C7H6ClN5Zn (space group P21/c) by r²SCAN+rVV10 -> field gradient Vzz (Zn) 1.75 ×10²¹ V/m², field gradient's asymmetry (Zn) 0.95, quadrupole coupling size (Zn) 5.16 MHz, highest NQR line (Zn) 1.38 MHz, field gradient Vzz (Cl) 12.5 ×10²¹ V/m², field gradient's asymmetry (Cl) 0.15